First-principles data

Calculations on an O atom (bonded to 1 In, 1 Ga and 1 Zn; 3.54 Å from the defect) at an O vacancy holding one H (charge +1; as H on metal; the missing O was bonded to 2 In, 1 Ga and 1 Zn; nearest metals Ga at 1.8 Å, Zn at 2.2 Å, In at 2.6 Å, In at 2.8 Å and Ga at 3.3 Å) in a-InGaZnO4 (cooling rate 270 K/ps) with HSE06 on r²SCAN geometries (remark: such values missed their lab check; a learned potential made the glass) yield a ¹⁷O NMR quadrupolar coupling parameter C_Q of 5.41 MHz.

Calculations on Si-site-doped SiGe (F-43m) with 3.7×10²⁰ Al atoms per cm³ (1.56% of that sublattice) (ordered alloy, neutral dopants in a periodic supercell, undoped r2SCAN lattice parameters, without SOC) with r2SCAN (remark: not checked against measurements) yield an EV − EF of 0.185 eV and an EC − EF of 0.924 eV.

Calculations on gaseous ScCl2(NHMe) (name: dichloro(methylamido)scandium) with CCSD(T)//ωB97X-D3(BJ) (remark: not checked against measurements) yield a vertical IP of 9.52 eV, an adiabatic ionization energy of 8.79 eV, a VEA of 0.80 eV, an EA_adiab of 0.99 eV and a vertical electron detachment energy of the anion of 1.20 eV.

Calculations on the reaction CH2N* → HCN* + H* on Si-terminated IrSi(011) (axes b < a < c) with harmonic transition-state theory on RPBE//rev-vdW-DF2 yield a lg(k_fwd/s⁻¹) at 200 °C of -2.3, a lg(k_fwd/s⁻¹) at 300 °C of 0.1, a lg(k_fwd/s⁻¹) at 400 °C of 1.8 and a log10 of the backward rate constant in site⁻¹ s⁻¹ at 300 °C and unit coverages of 2.9.

With transition-state theory on rev-vdW-DF2//r²SCAN+rVV10, we obtain for the reaction Hf(NMe2)4 → Hf(NMe2)3* + NMe2* (Hf(NMe2)4 = tetrakis(dimethylamido)hafnium) at a full inhibitor layer of butanethiol (bound by BuSH → C4H9* + S* + ½ H2; 2.7 per nm²), less one molecule per cell, on bare (110) face of tungsten (1.48 nm² surface unit cell, gas-phase pressure of 10 Pa) (remark: not checked against measurements; with estimated vibrations) a common logarithm of the forward reaction rate coefficient (per second, from the adsorbed state) at 250 °C of 6.2.

Calculations on outward hopping of H at the Si termination of Mo3Si(110) (H_sub → H_ads without quantum tunneling, 1.5 atoms nm⁻², minimum-energy sites, subsurface site taken within the first 2.15 Å) with BEEF-vdW + harmonic transition-state theory on rescaled rev-vdW-DF2 geometries and vibrations (remark: not checked against measurements) yield a decadic logarithm of the 200 °C rate coefficient in s⁻¹ of 12.1, a decadic logarithm of the 300 °C rate coefficient in s⁻¹ of 12.3 and a decadic logarithm of the 400 °C rate coefficient in s⁻¹ of 12.5.

Calculations on a substrate-free MoS2 monolayer with sulfur vacancies on 1/16 of its top-face S sites and adsorbed ZrCl4 (adsorbed as the whole molecule, 0.72 per square nanometre) with r²SCAN+rVV10 (remark: not checked against measurements) yield an adsorption energy (negative if bound) of -0.53 eV.

Calculations on Re on Hf's site in monoclinic HfO2 in P21/c (net spin 3 μB at charge -2 and 2 μB at charge -3, in a metastable form at charge -3) with HSE06 + one-dimensional multiphonon theory (remark: one charge is never the lowest (negative U); the spin is unsure; depends on where the coupling is taken; such values missed their lab check badly, and real capture can be far faster) yield a direct NMP electron capture cross section, 300 K, charge state -2 of 1.3e-21 cm², a direct NMP electron capture cross section, 150 K, charge state -2 of 6.3e-24 cm², a direct NMP electron capture cross section, 450 K, charge state -2 of 1.4e-20 cm², a nonradiative electron capture coefficient at 300 K, direct multiphonon emission, for a center initially in charge state -2 of 1.2e-14 cm³/s and a local Arrhenius activation energy of the electron-capture cross-section σn at about 300 K, trap charge -2 before capture of 0.17 eV.

Calculations on H2O adsorbed on a full inhibitor layer of acetic acid (bound by AcOH + OH* → C2H3O2* + H2O; 0.7 per nm²) on methylated amorphous SiO2 (a model of SiOCH), with 2.8 Si-CH3 and 1.4 OH per nm² (1.45 nm² cell, gas at 10 Pa) with transition-state theory on optB88-vdW//r²SCAN+rVV10 (remark: r2SCAN+rVV10 missed its lab check on layers' densities and losses; one patch of a glass that a learned potential made; the slab may have a lower form) yield a log10(θ) at adsorption-desorption equilibrium for the intact molecule, 250 °C, reactions ignored of -6.4.

Calculations on LaPd2Ge2 in I4/mmm (r2SCAN structure) with r²SCAN + SOC yield an areal ballistic conductance for transport normal to the (001) plane of 0.717 ×10¹⁵ S/m², an areal ballistic conductance for transport normal to the (100) plane of 0.516 ×10¹⁵ S/m², an areal ballistic conductance for transport normal to the (110) plane of 0.516 ×10¹⁵ S/m², an areal ballistic conductance for transport normal to the (101) plane of 0.574 ×10¹⁵ S/m² and an areal ballistic conductance for transport normal to the (111) plane of 0.545 ×10¹⁵ S/m².

With r²SCAN+rVV10, we obtain for a free-standing (110) slab of tetragonal (P42/nmc) ZrO2 with 6 cation layers (indexing cell 3.6 Å × 3.6 Å × 5.2 Å, HF uptake of 1 per 26 Å² per side) (remark: not checked against measurements; it may have no barrier to the lower form; only metastable) an average M–OH bond length for surface OH coordinated to 2 cations of 2.22 Å and a Bader group charge averaged over surface OH species with 2-fold cation coordination of -0.69 e.

With r2SCAN, we obtain for an O atom (bonded to 2 Ga and 1 Zn; 2.23 Å from the defect) at interstitial H (charge +1; as a hydroxyl; nearest metals Zn at 2.5 Å, Zn at 2.5 Å, Zn at 2.5 Å, Zn at 2.9 Å and Ga at 2.9 Å) in amorphous GaZnO_x (Ga/Zn = 1/2) (remark: such values missed their lab check; a learned potential made the glass) a ¹⁷O NMR quadrupolar coupling parameter C_Q of 4.43 MHz and an asymmetry parameter η of the electric field gradient tensor of 0.43.